DFT results

With r2SCAN+rVV10, we obtain for the reaction AsCl3(g) → AsCl2* + Cl* (dissociative adsorption) at the two atoms of one dimer (bare Ge and bare Ge) on otherwise H-terminated Ge(001)-(2×1) (2.56 nm² cell) a d(As–Ge) at the TS (bond formed) of 2.92 Å, a d(Cl–Ge) at the TS (bond formed) of 2.50 Å, a d(As–Cl) at the TS (bond cleaved) of 2.41 Å and a lower bound on the imaginary mode frequency at the first-order saddle point of 74 cm⁻¹.